First-principles data

C2N2 [Pbca], pressurized to 4 GPa
functional: r²SCAN+D3(BJ)
theoretical band gap Eg: 4.06 eV

HfMoC2 [R3m]
functional: mBEEF
theoretical band gap Eg: 0.00 eV